Compound & Symmetry & Functional & Remark & Excess enthalpy over a mechanical mixture of Cm In$_{2}$GaAlSb$_{4}$ and Cm In$_{2}$BAlSb$_{4}$ [meV atom⁻¹] \\
\hline
In$_{6}$GaB$_{2}$Al$_{3}$Sb$_{12}$ & P1 & GGA-PBE & doubtful: it includes the strain energy of another functional's geometry & -1.460 \\